Simulation summary

| Compound | Space group | System | Functional | Remark | Result |
|---|---|---|---|---|---|
| a-InGaZnO4 | - | O atom (bonded to 3 In at 2.07 to 2.17 Å), defect-free quenched configuration #8 | r2SCAN with semicore states | such values missed their lab check; a learned potential made the glass | C_Q(¹⁷O) 3.07 MHz |
| 4H-silicon carbide | P6_3mc, #186 | point defect Ru(C), polytype 4H, quasicubic carbon lattice site, 1×10^20 charge-neutral defects per cm³ | r2SCAN + T-matrix and Boltzmann transport | this method missed its lab check | average phonon-defect scattering rate at 2 THz 4.8 ns⁻¹; average phonon-defect scattering rate at 3 THz 150 ns⁻¹; average phonon-defect scattering rate at 4 THz 72 ns⁻¹; average phonon-defect scattering rate at 6 THz 37 ns⁻¹; average phonon-defect scattering rate at 8 THz 120 ns⁻¹; average phonon-defect scattering rate at 12 THz 120 ns⁻¹ |
| single Ga interstitial in bond-switching amorphous SiO2 of ordinary density | - | charge state 0, ground-state site in each structural model, averaged over models | DD-PBE0 on r2SCAN geometries | not checked against measurements; the glass is a bond-switching model | solution energy relative to a free Ga atom 0.01 eV |
| hydrogen-passivated Ge(100)-2×1 surface with one hydrogen atom on each dimer atom | - | etch step (*Ge)2(*GeH)GeH + F(g) → (*Ge)2(*GeH)Ge• + HF(g) (F• taking H), computational cell spanning 1.28 nm² in the surface plane | r2SCAN+rVV10 | not checked against measurements | ΔE_rxn with reactants and products at infinite separation -2.82 eV; reaction energy from separated reactants to adsorbed products -3.01 eV; desorption energy E_des of the volatile product 0.19 eV |
| Mg/Hf co-substituted wurtzite GaN with cation-site fractions of 8.33% Mg and 8.33% Hf | - | (0001) film, biaxial strain ε = -2%, one Ga40Mg4Hf4N48 quasirandom cell, no domain walls | DFT (LDA) | not checked against measurements | elastic constant C11 351 GPa; elastic constant C12 164 GPa; elastic constant C13 120 GPa; elastic constant C33 367 GPa; elastic constant C44 78 GPa |
| tetragonal TiAl (titanium aluminide) | P4/mmm, #123 | SISF on (111), R = 1/6[11-2], in-plane biaxial strain ε = +2% | PBEsol on r2SCAN geometries | the same calculation in r2SCAN missed its lab check | fault energy per unit area 139 mJ/m² |
| tungsten (110) surface with an ordered (2×1) oxygen adlayer in three-fold hollows at half-monolayer coverage | - | H2 adsorbed, cell footprint 1.13 nm² | optB88-vdW//r2SCAN+rVV10 | not checked against measurements | adsorption energy for molecular (undissociated) adsorption, negative if favourable -0.07 eV |
| substitutional Mn on Ni sites at the Σ3 (112)[1-10] STGB in CsCl-structured NiAl | - | number of solute atoms per unit GB area = 1.24 nm⁻² | PBEsol + Landauer transport | the same calculation in r2SCAN missed its lab check on pure metals' clean boundaries; what a magnetic solute adds depends strongly on the functional; may not be converged | RA of the spin-up channel alone 0.599 fΩ m²; spin-resolved specific resistance (spin down) 1.21 fΩ m² |
| fluorinated α-Al2O3(0001), with 15.3 bridging F per nm² | - | recoil ejection of O from the surface, kick along the outward normal to the O atom, which has 4 O-Al bonds to the surface and lies 2.07 Å below the highest atom, 1.37 nm² cell at 0 K, one trajectory after a recoil of 23.24 eV | r2SCAN molecular dynamics | - | rise in potential energy 3.28 fs into the simulation 2.72 eV; rise in potential energy 6.98 fs into the simulation 9.02 eV; rise in potential energy 11.73 fs into the simulation 12.81 eV; rise in potential energy 19.69 fs into the simulation 12.94 eV; rise in potential energy 29.88 fs into the simulation 15.12 eV; rise in potential energy 43.42 fs into the simulation 18.52 eV |
| amorphous In-Zn oxide (In:Zn = 1:3) | - | In atom (neighbours O at 2.08, 2.13 and 2.13 Å; nearest metal Zn at 2.78 Å; 2.13 Å from the defect) with the most spin in its sphere at an O vacancy holding one H (charge 0; as H on metal; the missing O was bonded to 2 In and 2 Zn; nearest metals Zn at 2.0 Å, In at 2.1 Å, In at 2.4 Å, Zn at 3.0 Å and Zn at 3.1 Å) | DFT (r2SCAN) | a learned potential made the glass; this form is never the stable one in HSE06 | s-like net spin within the atom's PAW radius 0.139 electrons; p contribution to the atom's net spin in its projector augmented-wave (PAW) sphere 0.097 electrons; local d spin magnetization in the PAW sphere -0.003 electrons |
| gas-phase reaction MoOF4 + Si(OOH)(OSiH3)3 → Mo(OOSi(OSiH3)3)(OH)F4 | - | second reactant: a molecular model of a hydroperoxide; surface modeled: silica | PBE0-D3(BJ)//ωB97X-D3(BJ) | not checked against measurements; another of the model's groups binds in the highest saddle, which may lie too low | ΔH‡(298 K) relative to separated reactants on the singlet surface 77.9 kJ mol⁻¹ |
| solid Zr(C12H20N)(C7H7) (C12H20N has SMILES CC(C)(C)c1ccc(C(C)(C)C)[n-]1, C7H7 has SMILES C1=CC=C[CH-]C=C1) | - | crystalline molecular solid, P21/c symmetry, primitive-cell Z = 4 | PBE0-D4//rev-vdW-DF2 | the same calculation in rev-vdW-DF2 missed its lab check on differences between like compounds | static-lattice sublimation energy 100.4 kJ mol⁻¹; ΔH_subl at 298 K (est., static energy less 2RT) 95.5 kJ mol⁻¹; D4 term of the sublimation energy excluding zero-point and thermal effects 113.2 kJ mol⁻¹ |
| amorphous Si3N4 surface with 4.3 NH2 nm⁻² and 4.3 NH nm⁻² | - | reaction N-H* + SiH3(NSi2H6) → N-SiH2(NSi2H6)* + H2, 1.16 nm² slab cell, gas phase at 10 Pa | transition-state theory on ωB97M-V//r2SCAN+rVV10 | not checked against measurements; its edge-sharing tetrahedra may be unusually reactive; one patch of a glass that a learned potential made; the slab has a lower form; with estimated vibrations | Ea,des of the gaseous product at 250 °C (Arrhenius) 0.01 eV; log10 of the rate coefficient for desorption of the gaseous product in s⁻¹ at 250 °C 12.5 |
| the gas-phase ligand exchange Pt(CH3)2(CO)2 + BH3 → PtH(CH3)(CO)2 + BH2CH3 | - | - | CCSD(T)//ωB97X-D3(BJ) | not checked against measurements; its basis overbinds saddles with such heavy atoms, so the barrier is probably too low | ΔH‡(298 K) relative to separated reactants on the singlet surface 3.6 kJ mol⁻¹ |
| one Ir atom on free-standing monolayer 1T-ZrS2 with one S vacancy in the upper face | - | - | RPBE on r2SCAN+rVV10 geometries | not checked against measurements | activation energy for passing through the sheet from above, starting from the landing site 1.55 eV; through-sheet diffusion barrier from below, starting at the landing site 2.14 eV |
| surface-bound BBB on aluminum-terminated RuAl(100) | - | - | r2SCAN+rVV10//rev-vdW-DF2 | the same calculation in rev-vdW-DF2 missed its lab check | reaction energy of formation from gaseous BH3 and gaseous H2 -0.95 eV |